| Formula | Space group | System | Theory | Result |
|---|---|---|---|---|
| SnGe | F-43m, No. 216 | (001) biaxial strain, ε = -3% | r2SCAN | DOS near EF (about ±0.2 eV) 0.015 states/eV per atom; E_strained − E_unstrained 17.08 meV/atom; mean biaxial stress (tension positive) -3.223 GPa |
| α-MoB2 | P6/mmm | - | PBE | DOS near EF (about ±0.2 eV) 0.502 states/eV per atom; ⟨vF⟩ 6.341 10⁵ m/s |